Calculated properties

Task: estimate the LDA result for Al3CoNiRh [Immm].
Answer: density of states N(E) averaged over approximately EF ± 0.4 eV 0.546 states/eV per atom and maximum spin magnetic moment on a single atom 0.011 Bohr magnetons

Q: What does r²SCAN+D3(BJ) give for AlInO4Zn [R3m]?
A: The mean atomic volume is 11.1 Å3/atom.

Task: estimate the HSE06@PBE result for pyrite-type AlHO2 (001) (9.5 Å thick layer).
Answer: VBM depth below vacuum 8.27 eV

Q: What does MACE-MPA-0 (machine-learned potential) give for HfO4W (010) [Cmmm] (10.4 Å thick layer)?
A: The specific surface energy is 0.99 J m-2.

Task: estimate the GGA-PBE result for the (101) surface of Zr4CuHg [P4/mmm] (9.3 Å film).
Answer: average nearest-neighbor distance 2.932 angstrom, slab thickness between the outermost nuclei 7.972 angstrom and min. internuclear distance 2.848 angstrom

Q: What does rev-vdW-DF2 give for BaGa8Sc (010) [C2/m] (4.6 Å thick layer) (remark: doubtful: it includes the strain energy of another functional's geometry)?
A: The specific surface energy is 0.66 J m-2.

Q: What does PET-OMat-S (machine-learned potential) give for β-HgS (110) (6.3 Å thick layer)?
A: The specific surface energy is 0.20 J m-2.

Task: estimate the rSCAN result for a neutral Hf vacancy defect (VHf) (site 1 of 2) in Hf3O8Zr [Pmm2] (vs. pure elements, 24 atoms/cell) (remark: doubtful: it includes the strain energy of another functional's geometry).
Answer: formation energy 16.97 eV

Task: estimate the PBE+D3(BJ) result for neutral Bi on the Se site (BiSe) (3-fold site) in Bi3SeTe2 [P3m1] (36-atom supercell).
Answer: average outward relaxation of the first-neighbor shell around the defect 0.032 angstrom and max. displacement of host atoms 0.137 angstrom

Q: What does GGA-PBEsol give for the (110) surface of zinc-blende SiGe [F-43m] (6.0 Å film, hydrogen-capped)?
A: The electron affinity (EA) is 3.26 eV.

Task: estimate the RPBE+D3 result for an atomically thin sheet of Sb2Te3 [R-3m] (2L).
Answer: electron affinity (EA) 4.13 eV

Task: estimate the PBE+rVV10L result for GeSi7 [C2/m] (remark: doubtful: it includes the strain energy of another functional's geometry).
Answer: E_f 0.01 eV/atom

Q: What does r²SCAN give for an atomically thin sheet of SSeW [P-3m1] (4L)?
A: The electron affinity (EA) is 3.58 eV.

Q: What does GGA-PBEsol give for O4TiZr (110) [C2/m] (10.9 Å thick layer)?
A: The electron affinity (EA) is 4.04 eV.

Task: estimate the GGA-PBE result for fluorite-type Cl2Sr (111) [Fm-3m] (8.0 Å thick layer).
Answer: electron affinity (EA) 2.25 eV

Task: estimate the GGA-PBE result for a neutral Al vacancy (site 3 of 6) in Al3As2Sb [P3m1] (36-atom cell).
Answer: average outward relaxation of the first-neighbor shell around the defect -0.229 angstrom and max. displacement of host atoms 0.584 angstrom

Q: What does PET-OMAD-S (machine-learned potential) give for PdSSe (010) [P21/c] (8.6 Å thick layer)?
A: The specific surface energy is 0.62 J m-2.

Task: estimate the PET-MAD-S 1.6 (machine-learned potential) result for orthorhombic Cu2GeSe3 (010) (17.8 Å thick layer).
Answer: specific surface energy 0.30 J m-2

Q: What does PBE+D3(BJ) give for HfS2Se2Ti [Pm]?
A: The cell length a is 5.824 angstrom, the unit cell dimension b is 3.545 angstrom, the c is 6.137 angstrom, the calculated density is 5.878 g cm⁻³, the average nearest-neighbor distance is 2.491 angstrom and the β angle of the conventional unit cell is 90.07 degrees.

Task: estimate the GGA-PBEsol result for a neutral Ca vacancy defect (VCa) in CCaN2 [C2/m] (32-atom supercell at -0.5% equibiaxial strain parallel to (0001), pure elements as reservoirs).
Answer: formation energy 8.10 eV

Q: What does RPBE give for a neutral Sn vacancy (next to 6 Se) in Cd2Sn2SSe3 [R3m] (32-atom cell, from the pure elements) (remark: doubtful: it includes the strain energy of another functional's geometry)?
A: The formation energy is -0.33 eV.

Task: estimate the GGA-PBE result for Al2As4In3Sb (11-20) [R3m] (6.5 Å thick layer).
Answer: average nearest-neighbor distance 2.580 angstrom, slab thickness between the outermost nuclei 5.300 angstrom and min. internuclear distance 2.451 angstrom

Q: What does PET-OMat-S (machine-learned potential) give for PtSi2Zr (110) [Pmn21] (10.0 Å thick layer)?
A: The specific surface energy is 1.08 J m-2.

Q: What does GGA-PBEsol give for the (010) surface of brookite TiO2 [Pbca] (13.8 Å film)?
A: The electron affinity (EA) is 5.45 eV.
When TiO2 (rutile, P42/mnm) is measured, the electron affinity is 4 eV (single crystal, derived from Au barrier height, assuming effective mass 9 m0, Au Schottky barrier).